MgZnO₂ [P4/mmm], 3/3 SL by GW (G0W0 from HSE06) => calculated E_g 4.49 eV; vs measured: Mg0.5Zn0.5O (alloy): band gap = 4.5 eV (film, metastable solid solution)
Sn₂Ge₃ [Imma] by r²SCAN (remark: metallic, and in good metals electrons carry most of the heat; the lattice part leaves out scattering by electrons, so may be too high) => wavenumber of the lowest-lying optical phonon at the Brillouin zone centre (negative if imaginary) 41.96 cm-1, κ_l,avg (300 K) 20.26 W/m·K, average lattice thermal conductivity of the isotopically pure crystal at 300 K 21.75 W/m·K